Computed values

compound	space group	case	method	remark	result
bare Al(100) following fluorine adsorption, 9.4 × 10¹⁴ cm⁻² F added	-	reaction HF(g) → F(surface) + 1/2 H2(g), simulation cell with a 1.27 nm² cross-section parallel to the surface	RPBE//r²SCAN+rVV10	r2SCAN+rVV10 missed its lab check; a rebuilt layer, which a real surface needn't reach	average reaction energy from zero to this coverage -1.51 eV
gaseous AsHBr2	-	name: dibromoarsine	CCSD(T)//ωB97X-D3(BJ)	-	vertical ionization energy 9.95 eV
F⁺ fragment ion production via e⁻ + TaF5(NH3) → TaF4(NH3) + F⁺ + 2e⁻ in the gas phase	-	-	B2GP-PLYP-D3(BJ)//ωB97X-D3(BJ)	not checked against measurements	E_th (thermochemical, 0 K) 23.74 eV
native oxide of molybdenum, modeled as amorphous MoO3 with 4.1 OH per nm²	-	reaction O-H* + Mo(NMe2)4 → O-Mo(NMe2)3* + HNMe2 (Mo(NMe2)4 = tetrakis(dimethylamido)molybdenum), cell footprint 1.46 nm²	optB88-vdW//r²SCAN+rVV10	not checked against measurements; its electronic state is in doubt; one patch of a glass that a learned potential made	reaction energy from the separated reactants to the separated products -2.91 eV
iridium	Fm-3m, No. 225	freestanding 3.11 nm thick membrane with (111) surface orientation, made, 14-layer slab at 300 K, current in the [10-1] direction	RPBE on rescaled r²SCAN geometries	not checked against measurements	G_ball/W (ΔE_F = -0.2 eV) 70.1 G₀/nm; G_ball/W (ΔE_F = -0.1 eV) 70.0 G₀/nm; G_ball/W (ΔE_F = +0.1 eV) 69.8 G₀/nm; G_ball/W (ΔE_F = +0.2 eV) 67.4 G₀/nm
AgTe3	Im-3m, No. 229	r2SCAN-relaxed structure	HSE06 + Boltzmann transport with a constant mean free path	the same calculation in r2SCAN missed its lab check; without dispersion, so weakly bound layers or chains may lie too far apart; the lattice has imaginary phonons at 295 K in one or more functionals	weak-field ordinary Hall coefficient at 295 K -0.449 ×10⁻¹⁰ m³/C
Na adatom on free-standing 1L 1H-WS2 with a V_W + 3V_S defect complex of adjacent sites, cut from the upper face	-	adatom arriving from the upper side, at its relaxed position, 77-atom periodic layer	HSE06+rVV10 on r²SCAN+rVV10 geometries	-	highest occupied eigenvalue aligned to the electrostatic vacuum potential on the atom's side -5.10 eV; lowest unoccupied molecular orbital (LUMO) energy with respect to the vacuum on the atom's side of the sheet -4.36 eV
a 3-atom Zn cluster on W(110)	-	lowest form found, unreacted with the surface	r²SCAN+rVV10	this method missed its lab check	energy released per atom when isolated adatoms aggregate into the cluster (positive if exothermic) 0.15 eV; detachment energy of one atom to an isolated adatom 0.27 eV; formation energy per atom with respect to bulk metal -0.43 eV; E_b = (E_slab + n E_atom − E_cluster/slab)/n 2.11 eV
Zr(NMe2)4 adsorbed on Ru(0001), with a quarter layer of O in hcp hollows (2×2)	-	associative (non-dissociative) adsorption at 0.99 nm⁻²	rev-vdW-DF2	not checked against measurements	adsorption energy (negative if bound) -2.78 eV
oxidation of the Ge–Si bond in SiGe (modeled by the cluster Ge(SiH3)(OH)2-SiH3) by H2O2 combined with HF in aqueous solution	-	3 more explicit waters, c(etchant) = 1 mol/L, etchant preassembled, oxidation in multiple steps	PBE0-D3(BJ)/SMD//B3LYP-D4	this method missed its lab check; ωB97M-V's barriers for Ge and SiGe are far above those from measured etch rates	maximum Gibbs energy rise from the reactants or any minimum to a later transition state at 25 °C 58.2 kJ mol⁻¹; log10 of the per-bond transition state theory rate in s⁻¹ at 25 °C with 1 M preformed etchant complex 2.6
F_O defect in a-In-Ga-Zn-O with a cation ratio of In:Ga:Zn = 4:2:3	-	Fermi level at the CB minimum, reservoirs ½F2 and ½O2	HISS	a learned potential made the glass; not checked against measurements; some of its traps are shallow in r2SCAN, and may ionise in a larger cell	root-mean-square deviation of the formation energy from its site average, charge -1 0.56 eV
neutral C atom interacting with a neutral I atom in vacuum	-	lowest-energy state found, classical scattering from the repulsive branch, as a function of c.m. collision energy	scalar-relativistic PBE0	not checked against measurements	momentum-transfer cross section at 100 eV 3.08 Å²; momentum-transfer cross section at 300 eV 1.72 Å²; momentum-transfer cross section at 1000 eV 0.802 Å²; momentum-transfer cross section at 3000 eV 0.345 Å²
methylated amorphous SiO2 (a model of SiOCH), with 2.8 Si-CH3 and 1.4 OH per nm²	-	reaction Mo(cht)(CO)3 → Mo(cht)(CO)2* + CO (Mo(cht)(CO)3 = tricarbonyl(cycloheptatriene)molybdenum), 1.45 nm² cell, gas at 10 Pa	transition-state theory on rev-vdW-DF2//r²SCAN+rVV10	this method missed its lab check on sticking probabilities; one patch of a glass that a learned potential made; the slab may have a lower form; with estimated vibrations	E_a(from adsorbed state, 250 °C) in the Arrhenius rate law 1.73 eV; log10 k_fwd (k_fwd in s⁻¹, adsorbed reactant) at 250 °C -3.5; lg(k_rev/s⁻¹), T = 250 °C 11.7; base-10 logarithm of the reactive sticking coefficient, 250 °C -16.1
one K atom on a free-standing 1H-MoSe2 sheet with an isolated Mo vacancy	-	relaxed adsorption geometry	r²SCAN+rVV10	this method missed its lab check	normal distance to the central plane of the 2D layer 4.11 angstrom
W5 adsorbed on clean wurtzite ZnO(10-10)	-	most stable isomer not lying flat on the surface	r²SCAN+rVV10	-	r_min(W-W) within the cluster 2.32 angstrom; d_min to surface O 2.02 angstrom; cluster charge by Bader (QTAIM) partitioning 1.63 e; cluster-projected net spin moment, Hirshfeld scheme 0.0 Bohr magnetons; adhesion energy relative to the free cluster frozen in its supported geometry (positive = bound) 8.23 eV
aluminum(III) oxide	-	PKA on the Al sublattice, corundum, CN = 6 (O), 190 atoms, 0 K, one run with E_PKA = 39.1 eV, directed ≈3° off a bond toward that neighbor, 3° off a PKA-to-ligand vector, 115° off [0001], impact parameter b = 0.1 Å to O 1.9 Å ahead	r²SCAN molecular dynamics	-	displacement of the primary knock-on atom from its lattice site at 35.59 fs 0.78 angstrom; displacement of the primary knock-on atom from its lattice site at 55.88 fs 0.22 angstrom; displacement of the primary knock-on atom from its lattice site at 82.46 fs 0.25 angstrom; displacement of the primary knock-on atom from its lattice site at 123.1 fs 0.05 angstrom; displacement of the primary knock-on atom from its lattice site at 182.82 fs 0.14 angstrom